Calculated properties

Task: estimate the r²SCAN+rVV10 result for the etch step (*O)2SiF2 + HCOOH(g) → (*O)SiF2(OCHO) + *OH (HCOOH breaking the Si-O back bond) on OH-terminated α-quartz SiO2(0001) (9.7 geminal silanols/nm²) (1.44 nm² supercell) (remark: this method missed its lab check on barriers).
Answer: forward activation barrier starting from the adsorbed reactant 1.80 eV, ETS relative to the separated reactants 1.02 eV and reverse activation energy 0.45 eV

Task: estimate the HSE06-D3(BJ)//r²SCAN+rVV10 result for the reaction Si3H8(g) + H* → Si2H5* + SiH4(g) (exchange with a surface group; the molecule's Si atom gives one of its own H atoms to the leaving group, and takes the surface's) at a surface Si atom that is rebonded to a step on H-passivated Si(001)-(2×1) with rebonded SB step edges (4.73 nm² supercell) (remark: not checked against measurements).
Answer: surface reaction barrier from the adsorbed reactant, E_act 1.75 eV, TS energy vs. separated reactants 1.12 eV, energy barrier of the reverse surface reaction, from adsorbed products 2.01 eV and ΔE‡_overall, largest rise from any state to a subsequent one, desorption step included 1.75 eV